[HSE06@PBE] monoclinic Hf1 Pt1 S4 in P2/m, ultrathin sheet, 2 layers: ionization potential (IP) = 6.55 eV
[DFT-PBEsol] orthorhombic B2 In1 N3 in Cmc2₁: directionally averaged hole effective mass (harmonic mean) = 0.790 mₑ, InN–BN mixing energy (P63mc endmembers as reference) = 256.2 meV/atom
[DFT-PBEsol] orthorhombic Hg1 Mg2 in Pnma, Pb_Hg, 1 in 8: density of states N(E) averaged over approximately EF ± 0.4 eV = 0.346 states/eV per atom
[DFT-PBEsol] monoclinic Ba3 Cd1 Ge4 Si1 in Cm: average distance from Ba to its 6 nearest neighbors = 3.390 angstrom
[WC] ZrNbN2 in Pmma: density of states N(E) averaged over approximately EF ± 0.4 eV = 0.397 states/eV per atom
[MACE-MPA-0+D3(BJ) (machine-learned potential)] orthorhombic Hf1 O8 Si2 Sn1 in Immm: cell volume per atom = 10.1 Å^3/atom
[PBE+D3(BJ)] tetragonal Cs1 F4 H2 K1 in I422 (remark: doubtful): directionally averaged hole effective mass (harmonic mean) = 3.687 mₑ
[DFT-PBEsol] orthorhombic B1 Fe1 Ni1 in Ima2, (010) face, 5.0 Å film: net spin moment = 0.82 μB per atom
[DFT-PBEsol] Mn2AlB2 MAB phase in Cmmm: net spin moment = 0.13 μB per atom
[DFT-r2SCAN] Zr3Ta4C7 in C2/m, P substituting for C (next to 6 Ta), 7.14% P: unit-cell edge length a = 14.21 angstrom, b lattice parameter = 3.261 angstrom, lattice parameter c = 7.990 angstrom, average distance from the impurity site to the 6 nearest atoms = 2.453 angstrom, relative change in volume per atom = 3.218 %
[DFT-PBEsol] NiWO4 in P2/c, (001) surface, 4.9 Å film (remark: not the ground state; doubtful: the gap is so narrow that the bands may be crossed or inverted): calculated E_gap = 0.05 eV [experiment: bulk NiWO4 (wolframite, P2/c): band gap = 2.97 eV]
[LAK] monoclinic Ge3 Si2 Sn1 in Cm, C_Ge (next to 2 Si and 2 Sn), under +2.4% of biaxial strain in the (001) plane, 1 in 15 (remark: doubtful: it includes the strain energy of another functional's geometry): ΔE_sub = 2.06 eV